Computed values

- vanadium technetium silicide VTcSi (space group #189): r2SCAN meta-GGA density 7.31 g/cm³, energy above competing phases 67 meV/atom, cohesive energy 5.76 eV/atom, states at Fermi level 0.44 per eV per atom
- Cu2Ta3NbO11 (space group Cc): r²SCAN+U density 7.45 g/cm³, energy above competing phases 29 meV/atom
- palladium telluride Pd₈Te (space group #139): r2SCAN meta-GGA density 11.60 g/cm³, energy above competing phases 12 meV/atom, cohesive energy 4.02 eV/atom, states at Fermi level 0.99 per eV per atom
- AgBi5Te2 (space group P-3m1): r²SCAN+rVV10 density 8.73 g/cm³, energy above competing phases 31 meV/atom, cohesive energy 2.70 eV/atom, states at Fermi level 0.062 per eV per atom